Tm6ReO12(14-50) surface (R-3), top layer Tm2O2 (out of Tm6ReO8), then 2 O, Tm4ReO6 (out of Tm6ReO8) and 2 O, from the bulk band edges by HSE06 (remark: 4f levels left out) => electron affinity 1.6 eV
Sr6HfO8(210) surface (Fm-3m), top layer O, then Sr2HfO2, from the bulk band edges by HSE06 => electron affinity 0.4 eV
cubic BaZrO3(210) surface (Pm-3m), top layer a half layer of BaO, then ZrO2, from the bulk band edges by HSE06 => electron affinity 0.7 eV
Sr(VO)2(AsO4)2 (P212121), (011) surface, ending in O3As (out of O5As) over O, As (out of OAs2) and O, from the bulk band edges by HSE06 => electron affinity 4.4 eV
PdH2S4O14(101) surface (P21/c), top layer O (out of SO3), then H, SO (out of SO3), a half layer of O, a half layer of O, O, a half layer of O, 2 O (out of SO3), S, H, Pd, S, SO2 (out of SO3) and 2 O, from the bulk band edges by HSE06 => electron affinity 5.1 eV
cubic BaTiO3 (Pm-3m), (100) surface, ending in half a plane of TiO2 over BaO, from the bulk band edges by r2SCAN => electron affinity 3.9 eV [measured: BaTiO3 (phase not stated): electron affinity 3.82 eV (conduction band minimum relative to vacuum)]
Bi4SnTe7(0001) surface (P-3m1), top layer Te, then Bi, Te and Bi, from the bulk band edges by r2SCAN+rVV10 => electron affinity 4.4 eV
spinel Ni2GeO4(100) surface, top layer a half layer of Ni2O4, then Ge, from the bulk band edges by HSE06 => electron affinity 4.3 eV